* DyCoSn (space group Pnma, orthorhombic): DFT (r2SCAN) Néel temperature excluding 4f moments 225 K, mean-field ordering temperature excluding 4f moments 349 K, Weiss constant θ without 4f-electron moments -92 K